1. Ni₂YGe₂ (I4/mmm, #139): r²SCAN+rVV10 total magnetic moment per atom 0.00 μB per atom
2. ScLaSiH (I4/mmm, #139): DFT (r2SCAN) total magnetic moment per atom 0.00 μB per atom
3. SnCu₇ (Fm3̄m, #225): DFT (r2SCAN) total magnetic moment per atom 0.00 μB per atom
4. SrIF (P4/nmm, #129): r²SCAN+rVV10 total magnetic moment per atom 0.00 μB per atom
5. TcSc₂Li (Fm3̄m, #225): DFT (r2SCAN) total magnetic moment per atom 0.00 μB per atom
6. PtPI (F4̄3m, #216): r²SCAN+rVV10 total magnetic moment per atom 0.00 μB per atom
7. WOClF (Immm, #71): r²SCAN+rVV10 total magnetic moment per atom 0.00 μB per atom
8. CuLaSi (P6̄m2, #187): DFT (PBEsol) total magnetic moment per atom 0.00 μB per atom
9. Cu₄YLiTe₄ (P2/m, #10): r²SCAN+rVV10 total magnetic moment per atom 0.00 μB per atom
10. Rh₆YLaH₂ (Fm3̄m, #225): DFT (r2SCAN) total magnetic moment per atom 0.00 μB per atom
11. Sr2SBr2 (P-3m1): optB86b-vdW total magnetic moment per atom 0.00 μB per atom
12. Nb₂PI₂ (P3̄m1, #164): DFT (PBE) total magnetic moment per atom 0.00 μB per atom
13. Y4B5F4 (Amm2): DFT (r2SCAN) total magnetic moment per atom 0.00 μB per atom
14. Li2SrPb (Fm-3m): DFT (r2SCAN) total magnetic moment per atom 0.00 μB per atom
15. InBa₂O₃Br (P4/nmm, #129): r²SCAN+rVV10 total magnetic moment per atom 0.00 μB per atom
16. TlNiCsAs₂ (Cmcm, #63): r²SCAN+rVV10 total magnetic moment per atom 0.00 μB per atom
17. TlAcSe2 (R-3m): DFT (r2SCAN) total magnetic moment per atom 0.00 μB per atom
18. Nb₃SeI₇ (P3m1, #156): r²SCAN+D4 total magnetic moment per atom 0.00 μB per atom
19. SnCl₂F₂ (Cmce, #64): r²SCAN+rVV10 total magnetic moment per atom 0.00 μB per atom
20. CeThRu4B4 (F222): DFT (r2SCAN) total magnetic moment per atom 0.06 μB per atom
21. Li4PdF2 (I4/mmm): DFT (r2SCAN) total magnetic moment per atom 0.00 μB per atom
22. PbF₄ (R3̄c, #167): r²SCAN+rVV10 total magnetic moment per atom 0.00 μB per atom
23. Zr₂BBr₂ (P3̄m1, #164): rev-vdW-DF2 total magnetic moment per atom 0.00 μB per atom
24. InCoSc₂ (P4/mmm, #123): DFT (PBEsol) (remark: the magnetic order is undecided) total magnetic moment per atom 0.12 μB per atom